{"compound": "amorphous SiO2 slab terminated by 4.1 F per nm²", "system": "reaction F* + HfCp(NMe2)3 → NMe2* + Hf(C5H5)F(NMe2)2 (HfCp(NMe2)3 = (cyclopentadienyl)tris(dimethylamido)hafnium), 1.45 nm² cell, gas at 10 Pa", "method": "transition-state theory on optB88-vdW//r2SCAN+rVV10", "remark": "r2SCAN+rVV10 missed its lab check on sticking probabilities; a higher saddle may lie on the way; a lower path may exist; one patch of a glass that a learned potential made; the slab has a lower form", "log10 of the net rate per site in s⁻¹, ignoring competing reactions (150 °C)": 4.1, "log10 of the net rate per site in s⁻¹, ignoring competing reactions (250 °C)": 4.0, "log10 of the net rate per site in s⁻¹, ignoring competing reactions (350 °C)": 3.1, "log10 of the net rate per site in s⁻¹, ignoring competing reactions (450 °C)": 2.1}
{"compound": "amorphous Si3N4, surface groups: 4.3 NH2/nm² + 4.3 NH/nm²", "system": "reaction [C4H11O3Si]* + Ru(tmm)(CO)3 → [C4H11O3Si]Ru(tmm)(CO)2* + CO (Ru(tmm)(CO)3 = tricarbonyl(trimethylenemethane)ruthenium) at a full inhibitor layer of butyltrihydroxysilane (bound by Si(nBu)(OH)3 + NH2* → SiC4H11O3* + NH3; 3.4 per nm²), 1.16 nm² cell, gas at 10 Pa", "method": "transition-state theory on rev-vdW-DF2//r2SCAN+rVV10", "remark": "not checked against measurements; its edge-sharing tetrahedra may be unusually reactive; one patch of a glass that a learned potential made; the slab has a lower form; with estimated vibrations", "log10 of the net rate per site in s⁻¹, ignoring competing reactions (150 °C)": -21.0, "log10 of the net rate per site in s⁻¹, ignoring competing reactions (250 °C)": -17.0, "log10 of the net rate per site in s⁻¹, ignoring competing reactions (350 °C)": -14.3}
{"compound": "bare W(110)", "system": "reaction HfCp(NMe2)3 → C11H22HfN3* + H* (by C-H scission; HfCp(NMe2)3 = (cyclopentadienyl)tris(dimethylamido)hafnium) at a full inhibitor layer of hexanethiol (bound by HexSH → C6H13S* + ½ H2; 6.1 per nm²), less one molecule per cell,, 1.48 nm² cell, gas at 10 Pa", "method": "transition-state theory on optB88-vdW//r2SCAN+rVV10", "remark": "not checked against measurements; from a constrained structure, not a true saddle; the final products' energy is unknown; the inhibitors move aside, over an unknown barrier; the reference layer relaxed to a lower form; with estimated vibrations", "log10 of the net rate per site in s⁻¹, ignoring competing reactions (150 °C)": -67.9, "log10 of the net rate per site in s⁻¹, ignoring competing reactions (250 °C)": -56.3, "log10 of the net rate per site in s⁻¹, ignoring competing reactions (350 °C)": -48.3}
{"compound": "amorphous HfO2 with 6.7 OH per nm²", "system": "reaction C3H9OSi* + H2O → C3H10OSi + OH* at a full inhibitor layer of (dimethylamino)trimethylsilane (bound by SiMe3(NMe2) + H* → SiC3H9* + C2H7N; 2.5 per nm²), 1.19 nm² cell, gas at 10 Pa", "method": "transition-state theory on rev-vdW-DF2//r2SCAN+rVV10", "remark": "r2SCAN+rVV10 missed its lab check on layers' densities and losses; one patch of a glass that a learned potential made", "log10 of the net rate per site in s⁻¹, ignoring competing reactions (150 °C)": -0.9, "log10 of the net rate per site in s⁻¹, ignoring competing reactions (250 °C)": -0.7, "log10 of the net rate per site in s⁻¹, ignoring competing reactions (350 °C)": -0.5, "log10 of the net rate per site in s⁻¹, ignoring competing reactions (450 °C)": -0.3}